According to LDA, Hf substituting for Zr in ZrTi2InB (P2/m) (1 in 6) has a DOS near E$_{F}$ (about ±0.4 eV) of 0.708 states/eV per atom.
At the PBEsol level, a (001)-oriented slab of Mg$_{6}$Pt$_{5}$Ag (~14 Å thick ({101} of the parent tetragonal lattice), outermost Mg replaced by Zn) shows an electron work function of 4.85 eV.
At the DD-r2SCANH level, LaFeAl$_{2}$O$_{6}$ (R3) (remark: not the ground state) shows a calculated widest gap in the density of states around E$_{F}$ of 4.178 eV, a calculated electronic gap between occupied and empty levels of 4.178 eV and a largest single-site spin moment (m$_{max}$) of 4.180 μ_B.
According to vdW-DF2, Cu at the Ag position (CuAg) in Ca$_{2}$Pd$_{2}$Ag (C2/m) (1/6 substitution) has a DOS near E$_{F}$ (about ±0.4 eV) of 0.349 states/eV per atom.
According to PBEsol, the (10-10) surface of ZrPdSi (P-62m) (17.1 Å film) has a surface energy γ of 2.50 J m⁻².
According to r2SCAN, a neutral In-site vacancy (VIn) (site 3 of 5) in ordered In$_{0.625}$Ga$_{0.125}$Al$_{0.25}$As (Pm) (32-atom supercell, referenced to the pure elements) has a formation enthalpy of 3.79 eV.
According to HSE06, Sn at the Bi position (SnBi) in ordered Cs$_{0.5}$K$_{0.5}$PbBi (Cm) (1/12 substitution) has a DOS near E$_{F}$ (about ±0.4 eV) of 0.135 states/eV per atom.
According to PBEsol, the (100) surface plane of MgYAl$_{4}$ (Immm) (slab thickness = 6.7 Å) has an electron work function of 4.12 eV.